DFT results

Crystal	System	Theory	Remark	Segregation energy from a substitutional site in bulk TiSi2 (negative if bound) (most stable site) [eV]
Mo_Si at the coincidence-site interface between C54 TiSi$_{2}$(001) and 3C-SiC(111) terminated by Si	a single solute atom per 0.59 nm², 3:7 in-plane cell ratio, misoriented by 10.7°, SiC strained 1.6%/1%, shortest axis taken as a and longest as c	RPBE	not checked against measurements; an idealized interface, with no sites tried inside the SiC	-2.63